Relaxed structures from a DFT study of the aqueous equilibrium [Pd(C2H3N3)(H2O)3]²⁺ + C2H3N3 ⇌ [Pd(C2H3N3)2(H2O)2]²⁺ + H2O; ligand, in any protonation state: 1,2,4-triazole

They can include metastable forms and fragments. Learned potentials proposed many of the starting structures.

A dissolved species (4 C, 10 H, 6 N, 2 O and 1 Pd atoms, charge +2, singlet), relaxed in B3LYP-D4 in a continuum of water:
23
pbc="F F F"
Pd -0.001 0 -0.001
C 0.143 -3.87 1.183
N 1.281 -3.917 0.438
C 1.456 -2.687 -0.085
N 0.46 -1.93 0.332
N -0.369 -2.665 1.128
H -0.264 -4.716 1.734
H 2.275 -2.384 -0.735
C -0.142 3.871 -1.181
N -1.278 3.919 -0.435
C -1.456 2.688 0.087
N -0.461 1.93 -0.334
N 0.368 2.665 -1.13
H 0.266 4.717 -1.731
H -2.273 2.386 0.738
O -1.696 -0.341 1.112
O 1.692 0.339 -1.116
H 1.889 -4.726 0.298
H -1.885 4.729 -0.291
H -2.518 -0.234 0.6
H -1.638 -1.299 1.365
H 2.515 0.232 -0.605
H 1.636 1.297 -1.37

A dissolved species (4 C, 10 H, 6 N, 2 O and 1 Pd atoms, charge +2, singlet), relaxed in B3LYP-D4 in a continuum of water:
23
pbc="F F F"
Pd 0.725 0.57 -0.807
C 1.213 -1.98 0.692
N 1.18 -0.644 0.708
C 1.536 -0.286 1.981
N 1.782 -1.335 2.734
N 1.574 -2.382 1.907
H 0.987 -2.633 -0.149
H 1.602 0.745 2.323
C -1.864 0.001 0.681
N -3.156 0.364 0.564
C -3.239 1.191 -0.513
N -2.052 1.339 -1.048
N -1.197 0.591 -0.294
H -1.464 -0.659 1.447
H -4.161 1.651 -0.865
O 0.247 1.882 -2.336
O 2.73 0.624 -1.352
H 1.697 -3.343 2.231
H -3.923 0.071 1.173
H -0.736 1.98 -2.295
H 0.459 1.542 -3.224
H 3.183 -0.237 -1.299
H 2.879 0.947 -2.258

A dissolved species (4 C, 10 H, 6 N, 2 O and 1 Pd atoms, charge +2, singlet), relaxed in B3LYP-D4 in a continuum of water:
23
pbc="F F F"
Pd -0.183 -0.004 -1.27
C 2.611 1.691 1.103
N 1.649 2.643 1.262
C 0.592 2.25 0.527
N 0.917 1.106 -0.049
N 2.181 0.743 0.306
H 3.59 1.73 1.578
H -0.353 2.781 0.431
C -2.037 -2.662 1.119
N -1.383 -2.018 2.124
C -0.661 -1.034 1.553
N -0.875 -1.089 0.251
N -1.737 -2.109 -0.029
H -2.704 -3.51 1.266
H -0.024 -0.332 2.086
O 0.482 1.135 -2.878
O -1.378 -1.145 -2.522
H 1.71 3.492 1.827
H -1.428 -2.231 3.122
H 1.448 1.256 -2.902
H 0.241 0.757 -3.742
H -0.884 -1.61 -3.221
H -1.774 -1.839 -1.941

A dissolved species (4 C, 10 H, 6 N, 2 O and 1 Pd atoms, charge +2, singlet), relaxed in B3LYP-D4 in a continuum of water:
23
pbc="F F F"
Pd 0.357 -0.922 -0.828
C -0.695 -1.157 3.062
N 0.509 -0.546 3.249
C 1.043 -0.363 2.026
N 0.185 -0.849 1.146
N -0.91 -1.35 1.783
H -1.366 -1.438 3.871
H 2.001 0.104 1.811
C -1.123 2.585 -2.141
N -1.381 2.818 -0.826
C -0.954 1.737 -0.145
N -0.456 0.886 -1.024
N -0.559 1.411 -2.279
H -1.357 3.281 -2.944
H -1.017 1.606 0.933
O 1.16 -2.834 -0.669
O 0.467 -1.004 -2.898
H 0.193 -0.107 -3.208
H 1.636 -3.127 -1.466
H 0.931 -0.277 4.139
H -1.816 3.65 -0.423
H 1.786 -2.946 0.07
H 1.366 -1.159 -3.238

A dissolved species with 12 outer waters (4 C, 34 H, 6 N, 14 O and 1 Pd atoms, charge +2, singlet), relaxed in B3LYP-D4 in a continuum of water:
59
pbc="F F F"
Pd 0.799 1.008 0.574
C 1.37 -1.25 2.518
N 1.561 0.02 2.145
C 2.433 0.532 3.065
N 2.775 -0.359 3.971
N 2.097 -1.471 3.609
H 0.737 -1.986 2.03
H 2.799 1.556 3.047
C -2.112 0.741 1.35
N -3.076 -0.199 1.302
C -2.492 -1.317 0.801
N -1.223 -1.091 0.546
N -0.994 0.205 0.895
H -2.237 1.762 1.701
H -3.011 -2.259 0.638
O -0.012 2.076 -0.985
O 2.708 1.666 0.187
H 2.18 -2.359 4.156
H -4.085 -0.084 1.602
H -0.766 1.582 -1.434
H 0.633 2.306 -1.733
H 3.052 0.975 -0.456
H 2.765 2.568 -0.239
O -5.642 0.13 2.106
H -6.27 0.228 1.374
H -5.975 -0.635 2.638
O 2.771 4.127 -0.84
H 3.477 4.721 -0.547
H 1.921 4.498 -0.49
O 2.379 -3.778 5.113
H 1.561 -4.071 5.547
H 2.671 -4.548 4.598
O 3.287 -0.412 -1.348
H 2.535 -0.995 -1.108
H 3.1 -0.165 -2.283
O 0.979 -2.073 -0.939
H 1.118 -3.028 -0.855
H 0.206 -1.86 -0.36
O 1.551 2.782 -2.949
H 1.97 1.971 -3.321
H 2.24 3.26 -2.445
O -6.531 -1.986 3.615
H -5.988 -2.782 3.499
H -6.489 -1.8 4.567
O -1.825 0.66 -2.253
H -1.198 0.034 -2.702
H -2.249 1.156 -2.969
O 0.077 -0.986 -3.297
H 0.39 -1.482 -2.502
H -0.241 -1.662 -3.941
O 0.229 4.717 -0.019
H -0.063 3.815 -0.269
H 0.124 4.757 0.944
O 2.375 0.337 -3.852
H 1.526 -0.175 -3.786
H 2.754 0.131 -4.72
O -0.827 -2.781 -5.187
H -0.197 -3.496 -5.372
H -1.644 -3.238 -4.932

A dissolved species with 12 outer waters (4 C, 34 H, 6 N, 14 O and 1 Pd atoms, charge +2, singlet), relaxed in B3LYP-D4 in a continuum of water:
59
pbc="F F F"
Pd 0.606 0.097 -0.478
C -0.211 -0.904 3.365
N 0.93 -0.209 3.608
C 1.365 0.226 2.411
N 0.518 -0.195 1.487
N -0.478 -0.907 2.079
H -0.81 -1.386 4.135
H 2.258 0.823 2.238
C -0.33 3.99 -0.928
N -0.884 3.864 0.307
C -0.663 2.593 0.689
N 0 1.983 -0.28
N 0.213 2.856 -1.305
H -0.342 4.909 -1.51
H -0.982 2.153 1.631
O 1.221 -1.86 -0.749
O 0.7 0.406 -2.521
H 0.839 1.357 -2.702
H 0.395 -2.38 -1.026
H 1.388 -0.043 4.549
H -1.39 4.611 0.86
H 1.795 -1.88 -1.554
H 1.422 -0.151 -2.943
O -0.948 -3.044 -1.589
H -0.685 -3.832 -2.127
H -1.245 -2.354 -2.233
O 3.126 -2.089 7.083
H 2.898 -2.88 6.57
H 4.096 -2.093 7.119
O -1.403 -2.142 -5.544
H -1.411 -1.49 -6.261
H -1.638 -1.636 -4.729
O 1.009 -3.172 -4.881
H 1.48 -3.468 -5.675
H 0.158 -2.769 -5.204
O -0.565 6.877 3.65
H 0.189 6.306 3.87
H -0.161 7.718 3.381
O -3.239 0.121 -1.092
H -3.004 -0.609 -0.461
H -2.743 0.893 -0.777
O -1.724 -0.892 -3.141
H -2.358 -0.495 -2.492
H -0.907 -0.363 -3.036
O -0.06 -5.078 -3.19
H 0.641 -5.598 -2.768
H 0.406 -4.489 -3.831
O 2.341 -1.491 -3.232
H 3.268 -1.402 -3.499
H 1.91 -2.102 -3.888
O -2.528 -1.996 0.484
H -2.035 -2.523 -0.179
H -1.826 -1.641 1.082
O -2.159 5.828 1.673
H -2.982 5.546 2.102
H -1.598 6.199 2.398
O 2.128 0.225 5.996
H 2.482 -0.607 6.397
H 1.527 0.595 6.66
